formula & space group & method & average Ag-site bond length (2 nearest neighbors) [Å] \\
\hline
InAgO & C2/m & GGA-PBEsol & 2.200 \\